Simulation summary

DFT-PBE predicts that a rutile VO2(1 0 0) slab (slab thickness = 9.2 Å) has a density of states within about 0.2 eV of the Fermi level of 0.402 states/eV per atom, a spin polarisation near the Fermi level of 97.72 % and a largest spin moment on one atom of 1.074 μB.
DFT-PBE gives Ca4Ti2SiGeO12 [I4/mmm] (remark: doubtful: it includes the strain energy of another functional's geometry) an energy of formation of -2.75 eV per atom.
DFT-PBE gives neutral hydrogen at an interstitial site in calcite-type InBO3 [#167] (relative to the pure elements, supercell of 40 atoms) a defect formation energy of 1.74 eV.
MACE-MPA-0 (machine-learned potential) gives monoclinic NiCuSe2S2 [#10] a shear modulus (Hill average) of 26.04 GPa and a Young's modulus (Hill average) of 69.93 GPa.
DFT-PBE predicts that monoclinic W3Ta2MoB2P2 [#6] has an energy of formation of -0.35 eV per atom.
MACE-MPA-0+D3(BJ) (machine-learned potential) predicts that monoclinic AlIn2Ga3As6 [#8] has a highest zone-centre vibration of the computed cell of 353.4 cm⁻¹ and an energy of mixing from InGaAs2 and AlGaAs2 in the R3m structure of 1.084 meV/atom.
PET-MAD-S 1.6 (machine-learned potential) predicts that a cubic Au3Cu(1 1 1) slab [#221] (slab thickness = 11.5 Å) has a surface energy of 0.97 J/m².
DFT-PBE gives titanium replacing zirconium in cubic Laves phase ZrV2 (dopant: Ti, 12.5%) (remark: doubtful) a density of states within about 0.4 eV of the Fermi level of 1.802 states/eV per atom.
PBE0@PBE predicts that neutral tellurium on the sulfur site (site 2 of 3) in monoclinic Zn5S3SeTe [#8] (30 atoms/cell) has a theoretical widest gap near the Fermi level of 1.929 eV and a theoretical gap between filled and empty levels of 1.929 eV.
DFT-PBEsol predicts that a neutral titanium-site vacancy in trigonal HfTi2N3 [#164] (24 atoms/cell) has a mean outward shift of the defect site's first shell of neighbours of 0.075 Å and a largest shift of a host atom of 0.095 Å.
DFT-r2SCAN gives monoclinic Ga2GeSiO7 [#8] a theoretical band gap of 3.57 eV.
DFT-r2SCAN gives chlorine replacing selenium in trigonal HfSn2S5Se [#156] (sublattice concentration 1/4) a theoretical gap between filled and empty levels of 0.000 eV.
DFT-r2SCAN predicts that tetragonal EuRh2As2 [#139] (remark: doubtful: it includes the strain energy of another functional's geometry) has an energy of formation of -0.91 eV per atom.
MACE-MPA-0 (machine-learned potential) gives an orthorhombic Mg2HgZnO4(0 1 0) slab [#38] (slab thickness = 12.0 Å) a surface energy of 0.69 J/m².
DFT-r2SCAN gives an alpha-LiAlO2(11-20) slab [#166] (slab thickness = 11.2 Å) a surface energy of 2.31 J/m².
PET-MAD-S 1.6 (machine-learned potential) gives the (100) surface of CdHgS2 [Pmn21] (4.2 Å film) a surface energy of 0.28 J/m².